First-principles data

According to LDA, Rb2NaZnF6 (Fm-3m, No. 225) (remark: doubtful: it includes the strain energy of another functional's geometry) has a formation energy of -2.6 eV per atom.
According to HSE06, CsRbK4Cl6 (C2/m, No. 12) has a formation energy of -2.1 eV per atom.
At the PET-OMAD-S (machine-learned potential) level, Zr4S6SeTe (P3m1) (remark: doubtful: it includes the strain energy of another functional's geometry) shows a formation energy of -1.5 eV per atom.
According to r2SCAN-L, Ti2S (P63/mmc) has a formation energy of -1.1 eV per atom.
According to rVV10, BaPbAsCl (Pmm2, No. 25) has a formation energy of -1.1 eV per atom.
According to PBEsol, Ag2HfSe3 (C2/m) has a formation energy of -0.6 eV per atom.
According to RPA@r2SCAN, NbRuCu (I4mm, No. 107) has a formation energy of -0.1 eV per atom.
According to MACE-MPA-0 (machine-learned potential), Zr3Pd2Ni2P4 (Pm, No. 6) has a formation energy of -1.0 eV per atom.
According to SCAN, Pt6InAl (P4/mmm) has a formation energy of -0.7 eV per atom.
At the r²SCAN level, In5Sn2 (C2/m, No. 12) shows a formation energy of 0.1 eV per atom.
At the rev-vdW-DF2 level, CuInBr4 (C2/m, No. 12) shows a formation energy of -0.8 eV per atom.
At the r²SCAN level, NbZrN2 (P-6m2) shows a formation energy of -1.6 eV per atom.
According to MACE-MPA-0 (machine-learned potential), BaCaSbH (P6_3mc, No. 186) has a formation energy of -0.8 eV per atom.
According to r²SCAN, Ni6Ga2Al (C2/m, No. 12) has a formation energy of -0.3 eV per atom.
At the RPA@r2SCAN level, MgZr3N4 (I4/mmm, No. 139) shows a formation energy of -1.7 eV per atom.
According to r²SCAN, Ag2ZnSnS4 (P-42c, No. 112) has a formation energy of -0.5 eV per atom.
At the PET-OMAD-S (machine-learned potential) level, CaAuAs (P4/nmm, No. 129) shows a formation energy of -0.7 eV per atom.
According to PBEsol, Ba2Cu2AsSbF2 (P4mm) has a formation energy of -1.8 eV per atom.
According to HSE06, HfW2N3 (P2_1/m, No. 11) has a formation energy of -0.5 eV per atom.
At the PBEsol level, NaBaCdBi (F-43m, No. 216) shows a formation energy of -0.5 eV per atom.
According to RPA@r2SCAN, SnSiO3 (R3m, No. 160) (remark: doubtful: it includes the strain energy of another functional's geometry) has a formation energy of -1.9 eV per atom.
According to PBEsol, Na2LiSbSe4 (I-4, No. 82) (remark: doubtful: it relaxed to a cell whose proportions differ from the given one's by over 8%) has a formation energy of -0.7 eV per atom.
At the HSE06 level, PbZn4SSe4 (R3m, No. 160) (remark: doubtful: it includes the strain energy of another functional's geometry) shows a formation energy of -0.5 eV per atom.
At the r2SCAN+rVV10 level, LaInSe3 (R3m, No. 160) (remark: doubtful: it includes the strain energy of another functional's geometry) shows a formation energy of -1.4 eV per atom.
According to PET-OMat-S (machine-learned potential), Mo3Cr5 (P4/mmm) has a formation energy of 0.1 eV per atom.
According to PBEsol, AgLiCdSiSe4 (I-4, No. 82) has a formation energy of -0.6 eV per atom.
According to r²SCAN, ZrCuGe (I4/mmm, No. 139) has a formation energy of -0.6 eV per atom.
At the HSE06 level, Mg7ZnO8 (R-3m) (remark: doubtful: it includes the strain energy of another functional's geometry) shows a formation energy of -2.7 eV per atom.
According to PBEsol, PbB2O4 (Cccm, No. 66) has a formation energy of -2.1 eV per atom. When PbB2O4 (phase not stated) is measured, the formation enthalpy is -1550 kJ/mol.
At the mBEEF level, Co4CuAg (P4/mmm, No. 123) shows a formation energy of 0.1 eV per atom.
At the HSE06 level, AuSnBi (I4mm, No. 107) (remark: doubtful: it includes the strain energy of another functional's geometry) shows a formation energy of 0.1 eV per atom.
According to RPA@r2SCAN, BF2 (Fm-3m, No. 225) has a formation energy of 0.0 eV per atom.